According to PBE0-D3(BJ)/SMD//B3LYP-D4 with 12 explicit outer waters, the complexation of aqueous Sn(OH)4(H2O)2 by C2H8O7P2 to form Sn(C2H6O7P2)(OH)2(H2O)2 plus 2 H2O (ligand, in any protonation state: 1-hydroxyethane-1,1-diphosphonate) (remark: not checked against measurements, and ωB97M-V/SMD's mean absolute error on binding constants is 1.8 log units) has a decimal logarithm of the equilibrium constant K at 25 °C of 6.1.
According to PBE0-D3(BJ)/SMD//B3LYP-D4 with no outer waters, the reaction of [SiF(OH)4]⁻ with HF in water to give [SiF2(OH)3]⁻ and H2O (remark: not checked against measurements, and ωB97M-V/SMD's mean absolute error on binding constants is 8.1 log units) has a decimal logarithm of the equilibrium constant K at 25 °C of 11.3.
At the DLPNO-CCSD(T)/CBS//B3LYP-D4 plus ωB97M-V/SMD solvation with no outer waters level, the aqueous equilibrium [WO4]²⁻ + C2H4O2 + H2O ⇌ [WO2(C2H3O2)(OH)3]²⁻ (ligand, in any protonation state: acetate) (remark: not checked against measurements, and ωB97M-V/SMD's mean absolute error on binding constants is 8.1 log units) shows a decimal logarithm of the equilibrium constant K at 25 °C of -4.5.
At the DLPNO-CCSD(T)/CBS//B3LYP-D4 plus ωB97M-V/SMD solvation with no outer waters level, the aqueous equilibrium [Sb(OH)3] + C2H2O4 ⇌ [Sb(C2O4)(OH)(H2O)] + H2O (ligand, in any protonation state: oxalate) (remark: not checked against measurements, and ωB97M-V/SMD's mean absolute error on binding constants is 8.1 log units) shows a decimal logarithm of the equilibrium constant K at 25 °C of 4.6.